DFT results

At the r2SCAN level, a neutral platinum antisite on the germanium site (Pt_{Ge}) (next to 3 Pd and 6 Pt) in Ge1 Pd1 Pt1 (P31m, no. 157) (27 atoms per supercell, pure elements as reference) shows a defect formation energy of 3.0 eV. According to PBEsol, a neutral copper monovacancy (V_{Cu}) in Cu1 In4 Mg1 (I4/mcm, no. 140) (24 atoms per supercell, pure elements as reference) has a defect formation energy of 0.5 eV. According to PBEsol, a neutral nickel antisite on the platinum site (Ni_{Pt}) in Ca3 Ni7 Pt2 (R-3m, no. 166) (36 atoms per supercell, pure elements as reference) has a defect formation energy of 0.6 eV. At the BEEF-vdW level, a neutral boron interstitial (B_{i}) in Bi1 Se1 Sn1 (P3m1, no. 156) (24 atoms per supercell, pure elements as reference) (remark: doubtful: it includes the strain energy of another functional's geometry) shows a defect formation energy of 2.9 eV. At the optPBE-vdW level, a neutral silver monovacancy (V_{Ag}) in Ag2 La3 Pt7 (C2/m, no. 12) (36 atoms per supercell, pure elements as reference) (remark: doubtful: it includes the strain energy of another functional's geometry) shows a defect formation energy of -0.2 eV. According to LDA, a neutral lithium interstitial (Li_{i}) in ordered AlAs0.8Sb0.2 (Imm2, no. 44) (30 atoms per supercell, pure elements as reference) (remark: doubtful: it includes the strain energy of another functional's geometry) has a defect formation energy of 0.1 eV. At the PBEsol level, a neutral titanium interstitial (Ti_{i}) in Mg1 O8 Ti4 (I-4m2, no. 119) (26 atoms per supercell, pure elements as reference) shows a defect formation energy of -1.3 eV. According to r²SCAN+SOC, a neutral barium monovacancy (V_{Ba}) (14-fold site) in Ag5 Ba6 Ga1 (C2/m, no. 12) (24 atoms per supercell, pure elements as reference) (remark: doubtful: it includes the strain energy of another functional's geometry) has a defect formation energy of 0.9 eV. At the r2SCAN level, a neutral Te-on-Zn antisite (site 2 of 5) in Zn5S3Te2 (Cm) (30-atom cell, from the pure elements) shows a defect formation energy of 3.4 eV. According to SevenNet-l3i5 (machine-learned potential), a neutral hafnium antisite on the niobium site (Hf_{Nb}) (site 1 of 3) in C5 Hf1 Nb3 W1 (R3m, no. 160) (40 atoms per supercell, pure elements as reference) has a defect formation energy of -1.3 eV. At the PBEsol level, a neutral selenium antisite on the sulfur site (Se_{S}) (next to 1 Mg and 3 Zn) in ordered Mg0.25Zn0.75S0.5Se0.5 (R3m, no. 160) (32 atoms per supercell, pure elements as reference) shows a defect formation energy of 0.3 eV. At the r2SCAN level, a neutral Al vacancy (site 1 of 6) in WAl3 (C2/m) (32-atom cell, W-rich) shows a defect formation energy of 2.2 eV. According to r²SCAN+SOC, a neutral yttrium interstitial (Y_{i}) in Ga2 Mg3 Pd1 Y3 (P31m, no. 157) (27 atoms per supercell, pure elements as reference) (remark: doubtful: it includes the strain energy of another functional's geometry) has a defect formation energy of 2.9 eV. According to SevenNet-l3i5 (machine-learned potential), a neutral nickel monovacancy (V_{Ni}) (site 1 of 4) in Ge4 Ni7 (P-6m2, no. 187) (Ni-rich case, periodic cell with 33 atoms) has a defect formation energy of 0.1 eV. At the HSE06+D3(BJ) level, a neutral zinc interstitial (Zn_{i}) in Te1 Zn1 (P-3m1, no. 164) (Zn-rich case, periodic cell with 36 atoms) (remark: doubtful: it includes the strain energy of another functional's geometry) shows a defect formation energy of 1.5 eV. According to MACE-MPA-0 (machine-learned potential), a neutral arsenic monovacancy (V_{As}) (site 2 of 4) in Al3 As4 In3 Sb2 (Cm, no. 8) (36 atoms per supercell, pure elements as reference) has a defect formation energy of 2.2 eV. According to r²SCAN+D3(BJ)+SOC, a neutral sulfur monovacancy (V_{S}) (site 2 of 2) in La4 Pt1 S2 Se1 (P2/m, no. 10) (32 atoms per supercell, pure elements as reference) (remark: doubtful: it includes the strain energy of another functional's geometry) has a defect formation energy of 5.5 eV. At the vdW-DF-C09 level, a neutral germanium interstitial (Ge_{i}) in ordered GeSb2S0.5Te3.5 (Pm, no. 6) (28 atoms per supercell, pure elements as reference) (remark: doubtful: it includes the strain energy of another functional's geometry) shows a defect formation energy of 1.7 eV. At the PET-OMat-S (machine-learned potential) level, a neutral niobium monovacancy (V_{Nb}) (next to 4 C and 2 N) in C2 N2 Nb3 Ti1 (I4/mmm, no. 139) (32 atoms per supercell, pure elements as reference) shows a defect formation energy of 3.1 eV. At the MS0 level, a neutral oxygen monovacancy (V_{O}) in Au1 La1 O1 S1 (Cmme, no. 67) (32 atoms per supercell, pure elements as reference) (remark: doubtful: it includes the strain energy of another functional's geometry) shows a defect formation energy of 6.6 eV. According to PBEsol, a neutral silicon antisite on the cobalt site (Si_{Co}) in Co1 Ru1 Si2 Y2 (P-4m2, no. 115) (24 atoms per supercell, pure elements as reference) has a defect formation energy of 1.2 eV. According to PBEsol, a neutral platinum antisite on the cobalt site (Pt_{Co}) (next to 6 Co, 4 Cu and 2 Pt) in Co3 Cu4 Pt1 (P2/m, no. 10) (32 atoms per supercell, pure elements as reference) has a defect formation energy of -0.3 eV. According to LDA, a neutral tin interstitial (Sn_{i}) in ordered Sn0.375Ge0.5625Si0.0625 (Cm, no. 8) (32 atoms per supercell, pure elements as reference) (remark: doubtful: it includes the strain energy of another functional's geometry) has a defect formation energy of 1.5 eV. According to LDA, a neutral phosphorus monovacancy (V_{P}) (site 2 of 2) in P3 S4 Sc8 (C2/m, no. 12) (30 atoms per supercell, pure elements as reference) (remark: doubtful: it includes the strain energy of another functional's geometry) has a defect formation energy of 3.8 eV. At the MACE-MPA-0 (machine-learned potential) level, a neutral C vacancy (next to 6 Nb) in Zr2Nb2C3 (R-3m) (28-atom cell, from the pure elements) shows a defect formation energy of 0.7 eV. At the PBEsol level, a neutral K vacancy in K2HfPoO6 (Fm-3m) (30-atom cell, from the pure elements) shows a defect formation energy of 4.7 eV. At the PET-OMat-S (machine-learned potential) level, a neutral gallium antisite on the carbon site (Ga_{C}) in C1 Ga1 Hf2 (R3m, no. 160) (28 atoms per supercell, pure elements as reference) shows a defect formation energy of 4.3 eV. According to AM05, a neutral molybdenum antisite on the niobium site (Mo_{Nb}) (next to 4 Mo and 4 Nb) in Mo1 Nb2 V1 (F-43m, no. 216) (32 atoms per supercell, pure elements as reference) (remark: doubtful: it includes the strain energy of another functional's geometry) has a defect formation energy of -0.2 eV. At the r²SCAN+D3(BJ)-ATM level, a neutral zinc monovacancy (V_{Zn}) (next to 3 S and 1 Se) in ordered Hg0.5Zn0.5S0.75Se0.25 (Pm, no. 6) (32 atoms per supercell, pure elements as reference) (remark: doubtful: it includes the strain energy of another functional's geometry) shows a defect formation energy of 3.7 eV. At the optPBE-vdW level, a neutral B interstitial in IrPdGe2 (Pmn21) (32-atom cell, from the pure elements) (remark: doubtful: it includes the strain energy of another functional's geometry) shows a defect formation energy of 2.3 eV. At the r2SCAN level, a neutral nitrogen monovacancy (V_{N}) (site 2 of 4) in Ba2 N3 Nb1 (C2/c, no. 15) (24 atoms per supercell, pure elements as reference) shows a defect formation energy of 3.7 eV. According to PBEsol, a neutral nitrogen monovacancy (V_{N}) in Hf4 In1 N2 Zn1 (P-6m2, no. 187) (32 atoms per supercell, pure elements as reference) has a defect formation energy of 4.7 eV.